DFT results

Formula & Case & Functional & d(Si–C) at the TS (bond formed) [Å] & d(Cl–Si) at the TS (bond formed) [Å] & R(Si-Cl) in the transition-state geometry, bond broken [Å] & Lower bound on the TS imaginary frequency [cm⁻¹] \\
\hline
otherwise hydrogen-covered (000-1) face of 4H-SiC with bilayer steps & reaction SiCl3CH3(g) → SiCl2CH3* + Cl* (dissociative adsorption; SiCl2CH3 goes to the C atom and Cl to the Si atom) at an atom of a step's edge and the lower terrace's nearest (bare Si and bare C), 2.62 nm² cell & r2SCAN+rVV10 & 3.46 & 2.32 & 2.21 & 110 \\